| Crystal | Space group | System | Method | Remark | Result | measured |
|---|---|---|---|---|---|---|
| GaBAsSb | R3m | (11-20) surface, 5.7 Å film | LDA | - | work function 5.17 eV | - |
| ordered W₀.₂₅Mo₀.₇₅S₂ | Pmm2, orthorhombic | - | r2SCAN+D3(BJ) | - | lattice constant a 3.169 Å; lattice constant b 12.34 Å; lattice constant c 5.491 Å | - |
| Cs₂CdPbF₆ | Fm3̄m, cubic | - | HSE06 | - | computed widest gap near the Fermi level 5.078 eV; computed gap between filled and empty levels 5.078 eV | - |
| ordered W₀.₇₅Mo₀.₂₅Se₀.₇₅Te₁.₂₅ | Pm, monoclinic | P_Se defect (site 1 of 3), 1 in every 6 substituted | PBE+D3(BJ) | - | lattice constant a 6.199 Å; lattice constant b 3.398 Å; lattice constant c 13.07 Å; mean distance from the doped site to its 3 nearest neighbours 2.454 Å; change in volume per atom -0.940 % | - |
| IrPdSi₂ | Pmn2₁, orthorhombic | (1 0 0) face, t_film = 8.7 Å | r2SCAN+rVV10 | - | density of states within about 0.2 eV of the Fermi level 0.387 states/eV per atom | - |
| Hf3ZrO8 | P-42m | - | GGA-PBEsol | - | computed widest gap near the Fermi level 4.371 eV; computed gap between filled and empty levels 4.371 eV | - |
| YSc5In2N8 | R3m | neutral In vacancy (site 2 of 2), 48-atom cell, from the pure elements | PET-OMat-S+D3(BJ) (machine-learned potential) | - | formation energy 4.77 eV | - |
| Ag₅InSn₂ | Pmm2, orthorhombic | - | r²SCAN | - | density of states within about 0.4 eV of the Fermi level 0.279 states/eV per atom | - |
| MgFeB₄ | P6/mmm, hexagonal | - | GGA-PBE | - | density of states within about 0.4 eV of the Fermi level 0.448 states/eV per atom; spin polarisation near the Fermi level -19.00 %; largest spin moment on one atom 2.093 μB | - |
| AgP₂VSe₆ | C2, monoclinic | sheet, 1-layer | rev-vdW-DF2 | doubtful: the cell's symmetry or starting geometry may have kept it from a lower structure | work function 5.21 eV | - |
| ordered GaTe₀.₃₇₅Se₀.₁₂₅S₀.₅ | - | sheet | HSE06@PBE | doubtful | electron affinity 3.47 eV | - |
| magnesium orthostannate | Pbam, orthorhombic | (1 0 0) face, t_film = 7.8 Å | GGA-PBEsol | - | electron affinity 4.80 eV | - |
| GeTi₂VO₈ | Cmm2, orthorhombic | - | GGA-PBE | - | lattice constant a 6.456 Å; lattice constant b 6.476 Å; lattice constant c 5.903 Å | - |
| copper chromium disulfide | R3m, rhombohedral | (112̄0) face, t_film = 5.3 Å | GGA-PBE | - | mean distance to the nearest neighbour 2.263 Å; distance between the film's outermost nuclei 3.726 Å; shortest distance between two atoms 2.204 Å | - |
| Li₉Bi₂Sb | Immm, orthorhombic | (0 0 1) face, t_film = 21.0 Å | optB88-vdW | - | ionization potential 4.31 eV | - |
| CaCdZn | Ima2, orthorhombic | (0 1 0) face, t_film = 4.0 Å | GGA-PBE | - | mean distance to the nearest neighbour 2.815 Å; distance between the film's outermost nuclei 2.744 Å; shortest distance between two atoms 2.650 Å | - |
| rubidium bromide | Pm3̄m, cubic | (1 1 0) face, t_film = 22.4 Å | HSE06@PBE | - | computed smallest direct gap 4.998 eV | bulk RbBr (NaCl structure, Fm-3m): band gap 7.2 eV |
| IrSi₂ | - | (111) film, thickness of about 10 Å, with substitution of the outermost Si by Ge | r²SCAN | - | density of states within about 0.2 eV of the Fermi level 0.444 states/eV per atom | - |
| ordered Hf₀.₅Zr₀.₅SnS₄ | Pm, monoclinic | sheet, layer count 2 | LDA | - | electron affinity 5.67 eV | - |
| TaW₂ | P3̄m1, trigonal | (101̄0) face, t_film = 3.9 Å | r²SCAN | - | density of states within about 0.2 eV of the Fermi level 1.073 states/eV per atom | - |
| ordered Ge₀.₃Si₀.₇ | Cm, monoclinic | Geᵢ (q = 0) defect, supercell size: 30 atoms, chemical potential limit: Si-rich | LDA | - | formation energy 3.47 eV | - |
| orthorhombic perovskite barium zirconium sulfide | - | (0 0 1) face, t_film = 13.9 Å | GGA-PBEsol | - | mean distance to the nearest neighbour 2.574 Å; distance between the film's outermost nuclei 13.13 Å; shortest distance between two atoms 2.346 Å | - |
| ordered W₀.₅Mo₀.₅Se₂ | P6̄m2, hexagonal | Vac_Se (q = 0) defect (next to 3 W), +0.75% biaxial (0001) strain, 24-atom supercell, elemental reference states | LDA | doubtful: it includes the strain energy of another functional's geometry | formation energy 3.41 eV | - |
| InGaN2 | P3m1 | (11-20) surface, 5.0 Å film | PBE+D4 | - | ionization potential 5.30 eV | - |
| Pb₃S₂Se | P3̄m1, trigonal | (112̄0) face, t_film = 8.6 Å | GGA-PBE | - | mean distance to the nearest neighbour 2.773 Å; distance between the film's outermost nuclei 6.513 Å; shortest distance between two atoms 2.743 Å | - |
| Rb3Bi | P63/mmc | (0001) surface, 17.4 Å film | GGA-PBE | doubtful | work function 2.17 eV | - |
| BiSbSTe₂ | Cm, monoclinic | - | PBE+D3 | - | formation energy -0.25 eV per atom | - |
| CoNiSi₄ | C2/m, monoclinic | (1 1 0) face, t_film = 10.8 Å | r²SCAN | - | density of states within about 0.2 eV of the Fermi level 0.388 states/eV per atom | - |
| zinc-blende Sn₀.₅Ge₀.₅ | - | B_Sn defect, 1 in every 16 substituted | GGA-PBEsol | - | substitution energy 1.17 eV | - |
| HfTaNb₂N₄ | P3m1, trigonal | (112̄0) face, t_film = 6.0 Å | GGA-PBE | - | density of states within about 0.2 eV of the Fermi level 0.599 states/eV per atom | - |
| HfZrCu | I4mm, tetragonal | (1 0 0) face, t_film = 6.3 Å | GGA-PBE | - | density of states within about 0.2 eV of the Fermi level 1.204 states/eV per atom | - |
| TiWRh₂ | P4/mmm, tetragonal | (1 1 0) face, t_film = 5.9 Å | rev-vdW-DF2 | - | computed band gap 0.00 eV | - |